TlY(BO3)2 in R-3 by HSE06 → computed least direct gap 4.72 eV, computed band gap with spin-orbit coupling 4.04 eV, density 5.86 g/cm³, energy above competing phases 15 meV/atom
In5As3S3 in Pmm2, No. 25 by r2SCAN → bulk modulus 35 GPa
Zr6AuIn in Pm-3, (211) surface by r2SCAN → work function 3.7 eV
B2 ZrCo in Pm-3m, (211) surface by r2SCAN → work function 3.6 eV
K4OI2 in I4/mmm by HSE06 → computed least direct gap 2.49 eV
ScNd2Si2 (1 1 1) surface in P4/mbm, No. 127 by r2SCAN → work function 3.7 eV
CuHg2GaSe4 in I-4 by r2SCAN → volume 25 Å³ per atom
Sn4SI6 in C2/m, (20-3) surface by r2SCAN+rVV10 → surface energy 0.2 J/m²
Mo7HfS16 in Cm, No. 8 by HSE06 → computed band gap 0.1 eV
Ga2Fe6C in P4/mmm, No. 123 by r2SCAN → largest atomic moment 2.75 μB, magnetisation 0.61 T, size of the spin polarisation at Fermi level 8 %, lead of parallel spins over the best other order -26 meV per magnetic atom
YRb3F6 in Fm-3m, No. 225 by HSE06 → computed least direct gap 7.93 eV
CuRh3Ti2 (1 0 3) surface in P4/mmm, No. 123 by r2SCAN → surface energy 2.2 J/m²